compound; symmetry; theory; remark; magnetization M [μB per atom]
SrF2; P4/nmm; r2SCAN; -; 0.0
cubic Li₂NdPb₆; F4̄3m; r2SCAN; 4f moments left out; 0.0
hexagonal BaNi₃As₂; P6/mmm; r2SCAN; -; 0.0
rhombohedral yttrium oxychloride; R3̄m; r2SCAN; -; 0.0